Simulation summary

PBEsol ΔSCF on r2SCAN+rVV10 geometries gives a surface O atom (bonded to H and Si, and to Hf of the adsorbate; level with the adsorbate-free surface's top heavy atom) beside the adsorbed product of the step O-HfCl3* + HCOOH → O-HfCl2(O2CH)* + HCl (earlier: HfCl4 binds at O-H and loses Cl as HCl) on α-cristobalite SiO2(101) with 4.9 single silanols per nm² (coverage 0.61 per nm²) (remark: its lab check passed, but had no case like this; the product may have lower forms) an O 1s binding energy (referenced to the vacuum level of the adsorbate-free surface, calibrated to one measured line) of 539.46 eV and a ΔE$_{B}$(O 1s) relative to the substrate line of 1.52 eV. HSE06 ΔSCF on r2SCAN+rVV10 geometries predicts that a surface O atom (bonded to Al, and to Mo of the adsorbate; 0.7 Å above the adsorbate-free surface's top heavy atom) beside intact adsorbed MoF6 on bare alpha-Al$_{2}$O$_{3}$ (0001) (adsorbate coverage of 0.73 per nm²) (remark: its lab check passed, but had no case like this; partly dissociated, with a bond stretched by over 18%; at best metastable, as a reacted form is lower; a bond of the surface opens; less sure, as electrons probably drifted into a level that the hole pulls down) has an O 1s binding energy (referenced to the vacuum level of the adsorbate-free surface, calibrated to one measured line) of 537.17 eV and a ΔE$_{B}$(O 1s) relative to the substrate line of 1.94 eV. PBEsol ΔSCF on r2SCAN+rVV10 geometries gives a surface O atom (bonded to Hf, and to Hf of the adsorbate; accepting an H bond from O; level with the adsorbate-free surface's top heavy atom) beside the adsorbed product of the step O-Hf(OMe)3* + H2O → O-Hf(OH)(OMe)2* + MeOH (earlier: Hf(OMe)4 monomer binds at O-H and loses OMe as MeOH) on monoclinic HfO$_{2}$(-111) hydroxylated to 2.3 bridged and 2.3 terminal OH groups/nm² (adsorbate coverage of 0.76 per nm²) (remark: its lab check passed, but had no case like this; the product may have lower forms) an O 1s binding energy (referenced to the vacuum level of the adsorbate-free surface, calibrated to one measured line) of 535.21 eV and a ΔE$_{B}$(O 1s) relative to the substrate line of -0.14 eV.